Simulation summary

formula & space group & system & theory & remark & result & measured \\
\hline
SiH4 adsorbed on fluorinated β-Ga2O3(010), with 2.9 terminal F and 8.7 bridging F per nm² & - & coverage 0.73 per nm², intact & ωB97M-V//r²SCAN+rVV10 & not checked against measurements; the surface is metastable, as it has a lower form & adsorption energy (negative if bound) -0.59 eV & - \\
wz-Zn$_{0.67}$Mg$_{0.33}$O with a cation-site Be concentration of 8.33% & - & stress-free, one quasi-random Zn28Mg16Be4O48 cell & HSE06 & this method missed its lab check & calculated band gap (counting any defect levels) 3.49 eV & - \\
amorphous multicomponent oxide with In, Ga and Zn cations in a mole ratio of 1:4:1 & - & H atom (neighbours Zn at 2.04 Å (which has 5 O), Ga at 2.14 Å (5 O); nearest O at 2.18 and 2.36 Å) with the most spin in its sphere at interstitial H (charge 0; as H on metal; nearest metals Zn at 2.0 Å, Ga at 2.1 Å, Ga at 2.6 Å, Ga at 2.9 Å and Ga at 3.2 Å) & LAK on r²SCAN geometries & a learned potential made the glass; this form is never the stable one in HSE06 & net s spin on the atom (in its PAW sphere) 0.299 electrons & - \\
polar orthorhombic (Pca21) HfO2 with Lu on 12.5% of the cation sites and compensating vacancies on 3.12% of the O sites & - & stress-free, one quasi-random Hf28Lu4O62 cell, uniform polarization reversal with the polar and spacer layers swapping roles & r²SCAN+rVV10 & this method missed its lab check; real films switch at far lower fields & intrinsic coercive field from the path's steepest slope (forward) 9.3 MV/cm; intrinsic coercive field from the path's steepest slope (backward) 5.2 MV/cm & - \\
gas-phase dissociative ionization e⁻ + AlMe(NH2)2 → Al(NH2)2⁺ + CH3 + 2 e⁻ & - & - & ωB97M-V//ωB97X-D3(BJ) & not checked against measurements & thermochemical threshold energy at 0 K 10.24 eV & - \\
HfSiO$_4$ in non-crystalline form & - & reaction Hf-O + H2 → Hf-H + H-O of one molecule with one Hf-O bond, at one 2.24 Å bond picked as typical, with the attacked Hf bonded to 6 O, and the leaving O to 1 Si and 2 Hf at angles of 104° and 127° to the bond & PBE0-D3(BJ) on r²SCAN+rVV10 geometries & a learned potential made the glass; the attacked bond doesn't fully break & calculated gap of the cell at Γ (at the transition state) 6.60 eV; calculated gap of the cell at Γ (in the product) 6.30 eV & - \\
HfCp2Cl2 adsorbed on bare Mo(110) & - & coverage 0.89 per nm², intact & r²SCAN+rVV10 & at best metastable, as a reacted form is lower in r2SCAN+rVV10 & net Bader charge on the adsorbate -0.58 e; work function change on adsorption -1.72 eV & - \\
substitutional Ru at the Pt site 4.0 Å below the Si-terminated PtSi(011) surface & - & axes b < a < c & BEEF-vdW on rescaled rev-vdW-DF2 geometries & the same calculation in rev-vdW-DF2 missed its lab check on pure metals & substitution energy (Ru taken from solid Ru, Pt returned to solid Pt) -0.25 eV & - \\
neutral complex [PtCl(OH)$_3$(H$_2$O)$_2$] in water & - & octahedral, singlet & ωB97M-V/SMD//B3LYP-D4 with no outer waters & - & Wiberg bond order from Pt to Cl 0.45; lowest Wiberg bond order from Pt to hydroxide 0.50; highest Wiberg bond order from Pt to hydroxide 0.61; Wiberg bond order from Pt to water 0.27 & - \\
substitutional Br on the Se site in freestanding 2H-WSe$_2$ monolayer & - & - & r²SCAN+rVV10 & - & most stable charge with Fermi level in mid gap 1 e & - \\
the gas-phase dissociative electron attachment e⁻ + PhEt → C8H9 (SMILES C[CH]c1ccccc1) + H⁻ & - & parent molecule: ethylbenzene & PBE0-D3(BJ)//ωB97X-D3(BJ) & not checked against measurements & thermochemical threshold energy at 0 K 2.93 eV & - \\
MgO(111) after surface hydroxylation, with 13.1 OH/nm² in bridging positions & - & C atom (in C5H5Mg; bonded to H, 2 C and Mg; one of 5 alike) of the adsorbed product of the step O-H* + MgCp2 → O-Mg(C5H5)* + CpH, coverage 1.09 per nm² & PBEsol ΔSCF on r²SCAN+rVV10 geometries & its lab check passed, but had no case like this; the product may have lower forms & core-level C 1s binding energy (from the vacuum level of the adsorbate-free surface, calibrated to one measured line) 287.46 eV & - \\
clean Cu(111) surface & - & C atom (bonded to 3 H and Sb; one of 3 alike) of intact adsorbed SbMe3, coverage 1.14 per nm² & r²SCAN ΔSCF on r²SCAN+rVV10 geometries & its lab check passed, but had no case like this & core-level C 1s binding energy (from the Fermi level, calibrated to one measured line) 284.25 eV & - \\
gas-phase reaction SnF4(thf) → SnF4 + THF & - & thf: tetrahydrofuran & a collision-limit estimate on CCSD(T)//PBE0-D3(BJ) & not checked against measurements & log10 of an upper bound on the high-pressure rate constant in s⁻¹ (200 °C) 6.6; log10 of an upper bound on the high-pressure rate constant in s⁻¹ (300 °C) 8.5; log10 of an upper bound on the high-pressure rate constant in s⁻¹ (400 °C) 9.9 & - \\
bare Mo(110) versus amorphous HfO2 with 6.7 OH per nm² & - & initial uptake of trimethylindium with no inhibitor, precursor at 10 Pa & transition-state theory on rev-vdW-DF2//r²SCAN+rVV10 (no better than guessing on published processes) & this method missed its lab check on sticking probabilities; first steps on ideal surfaces, not a film's selectivity; one patch of a glass that a learned potential made; this approach missed its lab check on selectivity; uptake on Mo(110) may be too high & log10 of the uptake rate on Mo(110) over that on HfO2 (150 °C) 0.0; log10 of the uptake rate on Mo(110) over that on HfO2 (250 °C) 0.5; log10 of the uptake rate on Mo(110) over that on HfO2 (350 °C) 1.2 & - \\
tantalum disilicide (10$\bar{1}$1) & P6$_4$22, hexagonal & outer planes as cut: Si/TaSi/Ta/TaSi at depths of 0.0/0.5/1.1/1.7 Å & RPBE//rev-vdW-DF2 & not checked against measurements & work function 4.42 eV & TaSi2 (P6222): work function 4.71 eV (298 K) \\
bare, unpassivated (110) NiAl & - & surface Al atom (bonded to 6 Ni and 2 Al, and to Cl of the adsorbate; 0.2 Å above the adsorbate-free surface's top heavy atom; one of 2 alike) beside intact adsorbed InCl3, coverage 1.08 per nm² & r²SCAN on r²SCAN+rVV10 geometries & - & Bader charge of Al (ground state) 1.76 e; Bader charge of Al (with the core hole, counting its charge) 0.37 e & - \\
amorphous HfO$_2$ surface with an OH density of 6.7 nm⁻² & - & inhibitor layer of bis(dimethylamino)dimethylsilane (bound by SiMe2(NMe2)2 + H* → SiC4H12N* + C2H7N), 1.19 nm² cell & rev-vdW-DF2//r²SCAN+rVV10 & r2SCAN+rVV10 missed its lab check on layers' densities and losses; one patch of a glass that a learned potential made; sensitive to the site; the full layer is bonded otherwise than a lone molecule & saturation coverage (until sites run out or further molecules gain over 0.6 eV less than the first) 1.7 molecules per nm² & - \\
amorphous Al$_2$O$_3$ surface at a coverage of 7.2 F atoms per nm² & - & surface Al atom (bonded to F and 3 O, and to N of the adsorbate; 1.6 Å below the adsorbate-free surface's top heavy atom) beside intact adsorbed SiH(NMe2)3, coverage 0.90 per nm² & r²SCAN on r²SCAN+rVV10 geometries & one small patch, and a learned potential made the glass; the surface is metastable, as it has a lower form & Bader charge of Al (ground state) 2.51 e; Bader charge of Al (with the core hole, counting its charge) 2.90 e & - \\
gaseous GaH(OiPr) & - & name: hydrido(isopropoxo)gallium & ωB97X-D3(BJ) & - & Ga-H distance (center to ligand) 1.599 Å; Ga-O distance 1.795 Å; H-Ga-O angle 112 degrees & - \\
bare, unpassivated (111) Cu$_2$O & - & surface O atom (bonded to 4 Cu; 1.1 Å below the surface's top heavy atom; one of 4 alike) & r²SCAN on r²SCAN+rVV10 geometries & another termination may be more stable; the surface is metastable, as it has a lower form & Bader charge of O (ground state) -1.09 e; Bader charge of O (with the core hole, counting its charge) -0.74 e & - \\
wurtzite AlN with Mg on 16.7% of the cation sites and Ta on 8.33% of the cation sites & - & stress-free, one quasi-random Al36Mg8Ta4N48 cell & r²SCAN+rVV10 & - & longitudinal sound speed along c at open circuit 8.92 km/s & - \\
Sr$_2$Rh & Fm$\bar{3}$m, cubic & r2SCAN structure & HSE06 + Boltzmann transport with a constant mean free path & not checked against measurements; the lattice has imaginary phonons at 295 K in one or more functionals & transverse orbital magnetoresistance Δρ/ρ (averaged over three axes, with field times mean free path at 100 T nm) 0.38 %; transverse orbital magnetoresistance Δρ/ρ (averaged over three axes, with field times mean free path at 1000 T nm) 24 %; longitudinal orbital magnetoresistance Δρ/ρ (averaged over three axes, with field times mean free path at 100 T nm) 0.65 %; longitudinal orbital magnetoresistance Δρ/ρ (averaged over three axes, with field times mean free path at 1000 T nm) 27 % & - \\
Si(100)-(2×1):F with one F on each dimer atom & - & etch step (*Si)2(*SiF)Si• + ClF3(g) → (*Si)2(*SiF)SiF + ClF2(g) (the dangling bond taking F from ClF3), 1.18 nm² cell & r²SCAN+rVV10 & this method missed its lab check on barriers; a structure isn't fully relaxed; no saddle was found; other bonds change too; semilocal DFT tends to lower or remove radicals' barriers & overall barrier (largest rise from any state to a later one, desorption included) 2.15 eV & - \\